Computed values

BeCdSnSiP₄ (space group No. 82)
functional: LDA
remark: doubtful: it includes the strain energy of another functional's geometry
excess enthalpy over a mechanical mixture of I4̄ BeCdSn₂P₄ and I4̄ BeCdSi₂P₄: 26.37 meV/atom